| compound | system | functional | remark | smallest bond length between O of the adsorbate and Rh of the surface [angstrom] | largest O-C bond length inside the adsorbate [angstrom] | C-H bond length of the adsorbed species [angstrom] |
|---|---|---|---|---|---|---|
| HCOO on Rh(211) at an initial Cp coverage of 1.7 nm⁻² | 1.78 nm² cell | rev-vdW-DF2 | the search may have missed a lower arrangement of the layer | 2.09 | 1.27 | 1.11 |